Computed values

WMoPt2 [P4/mmm] by HSE12s → theoretical bandgap 0.00 eV
Cu1 F4 Pt1 [Immm, no. 71], +3% [100] uniaxial strain, lateral dimensions fixed by r2SCAN meta-GGA → mean density of states in a window of roughly ±0.2 eV centred on EF 0.260 states/eV per atom, spin polarisation of the electronic states near the Fermi level -78.73 %, largest atomic spin magnetic moment 0.590 μ_B, strain-induced change in total energy 2.944 meV/atom, uniaxial normal stress (compression negative) 2.372 GPa
Co1 Cu1 Pt1 Sc1 [Pmmm, no. 47] by DFT (PBEsol) → net magnetization 0.16 μ_B/atom
ordered CaHf₀.₅Ti₀.₅O₃ [I4/m, no. 87] by PBEsol+U → volume 12.1 Å^3/atom
Mg3HfRh8 [P3m1] by r2SCAN meta-GGA → mean density of states in a window of roughly ±0.4 eV centred on EF 0.660 states/eV per atom
Ti2IrRhCo2Al2 [P-4m2] by PET-OMat-S (machine-learned potential) (remark: without LO-TO splitting) → highest phonon wavenumber at q = 0 (without LO–TO splitting) 374 cm-1
O6 Y2 Zn3 [R3m, no. 160] by r2SCAN meta-GGA → formation enthalpy -2.52 eV/atom
Hf1 Ir3 Ta2 Zn6 [Cmm2, no. 35] by PET-OMat-S (machine-learned potential) (remark: without LO-TO splitting) → highest phonon wavenumber at q = 0 (without LO–TO splitting) 183 cm-1